{"compound": "gaseous Mo(C5H4tBu)2O", "system": "from the crystal with space group C2/c, 2 formula units per primitive cell", "method": "r²SCAN on an unrelaxed geometry taken from a crystal", "energy of the S = 1 state relative to the S = 0 state [kJ/mol]": 125}
{"compound": "gaseous Zr(C13H15)(C7H7) (C13H15 has SMILES CC(C)(C)[c-]1ccc2ccccc21, C7H7 has SMILES C1=CC=C[CH-]C=C1)", "system": "from the crystal with space group P21/c, 4 formula units per primitive cell", "method": "r²SCAN on an unrelaxed geometry taken from a crystal", "energy of the S = 1 state relative to the S = 0 state [kJ/mol]": 173}
{"compound": "gaseous Ti(C5H5)2Cl2", "system": "from the crystal with space group P-1, 4 formula units per primitive cell, hypothetical packing copied from the Zr analogue", "method": "r²SCAN on an unrelaxed geometry taken from a crystal", "energy of the S = 1 state relative to the S = 0 state [kJ/mol]": 201}
{"compound": "gaseous Ti(C18H15As)Cl4 (C18H15As has SMILES c1ccc([As](c2ccccc2)c2ccccc2)cc1)", "system": "from the crystal with space group P21/c, 4 formula units per primitive cell", "method": "r²SCAN on an unrelaxed geometry taken from a crystal", "energy of the S = 1 state relative to the S = 0 state [kJ/mol]": 245}
{"compound": "gaseous Hf(C12H14NO)2(NMe2)2 (C12H14NO has SMILES CC([O-])=CC(C)=Nc1ccc(C)cc1)", "system": "from the crystal with space group P21/c, 4 formula units per primitive cell", "method": "r²SCAN on an unrelaxed geometry taken from a crystal", "energy of the S = 1 state relative to the S = 0 state [kJ/mol]": 238}
{"compound": "gaseous Ti(C13H15)(C7H7) (C13H15 has SMILES CC(C)(C)[c-]1ccc2ccccc21, C7H7 has SMILES C1=CC=C[CH-]C=C1)", "system": "from the crystal with space group P21/c, 4 formula units per primitive cell, hypothetical packing copied from the Zr analogue", "method": "r²SCAN on geometries relaxed in each spin", "energy of the S = 1 state relative to the S = 0 state [kJ/mol]": 84}
{"compound": "gaseous Nb(C9H20N3)(NMe2)4 (C9H20N3 has SMILES CCN=C([N-]C(C)(C)C)N(C)C)", "system": "from the crystal with space group P21/c, 4 formula units per primitive cell, hypothetical packing copied from the Ta analogue", "method": "r²SCAN on an unrelaxed geometry taken from a crystal", "energy of the S = 1 state relative to the S = 0 state [kJ/mol]": 216}
{"compound": "gaseous Ti(C8H9)(C7H7) (C8H9 has SMILES C=CCc1ccc[cH-]1, C7H7 has SMILES C1=CC=C[CH-]C=C1)", "system": "from the crystal with space group P21/c, 4 formula units per primitive cell, hypothetical packing copied from the Zr analogue, an ordered model of a disordered crystal", "method": "r²SCAN on geometries relaxed in each spin", "energy of the S = 1 state relative to the S = 0 state [kJ/mol]": 101}
{"compound": "gaseous Nb2Br10", "system": "from the crystal with space group P-1, 1 formula unit per primitive cell", "method": "r²SCAN on an unrelaxed geometry taken from a crystal", "energy of the S = 1 state relative to the S = 0 state [kJ/mol]": 198, "energy of the S = 2 state relative to the S = 0 state [kJ/mol]": 419, "energy of the S = 3 state relative to the S = 0 state [kJ/mol]": 672}
{"compound": "gaseous W(iPr-amd)(C5Me5)(CO)2", "system": "from the crystal with space group P212121, 4 formula units per primitive cell", "method": "r²SCAN on an unrelaxed geometry taken from a crystal", "energy of the S = 1 state relative to the S = 0 state [kJ/mol]": 182}
{"compound": "gaseous Hf(C17H29)(C7H7) (C17H29 has SMILES CC(C)c1c[c-](C(C)C)c(C(C)C)c1C(C)C, C7H7 has SMILES C1=CC=C[CH-]C=C1)", "system": "from the crystal with space group P21/c, 4 formula units per primitive cell, hypothetical packing copied from the Zr analogue", "method": "r²SCAN on an unrelaxed geometry taken from a crystal", "energy of the S = 1 state relative to the S = 0 state [kJ/mol]": 187}
{"compound": "gaseous Rh2(C11H19N2)4 (C11H19N2 has SMILES CC(C)(C)c1cc(C(C)(C)C)[n-]n1)", "system": "from the crystal with space group C2/c, 2 formula units per primitive cell", "method": "r²SCAN on an unrelaxed geometry taken from a crystal", "energy of the S = 1 state relative to the S = 0 state [kJ/mol]": 112, "energy of the S = 2 state relative to the S = 0 state [kJ/mol]": 311, "energy of the S = 3 state relative to the S = 0 state [kJ/mol]": 545}
{"compound": "gaseous Ti(C10H19BN)Cl3", "system": "from the crystal with space group P21/c, 4 formula units per primitive cell", "method": "r²SCAN on an unrelaxed geometry taken from a crystal", "energy of the S = 1 state relative to the S = 0 state [kJ/mol]": 185}
{"compound": "gaseous Ni(C6H9O2)2 (C6H9O2 has SMILES CC(=O)C(C)=C(C)[O-])", "system": "from the crystal with space group P-1, 1 formula unit per primitive cell", "method": "r²SCAN on an unrelaxed geometry taken from a crystal", "energy of the S = 1 state relative to the S = 0 state [kJ/mol]": 88}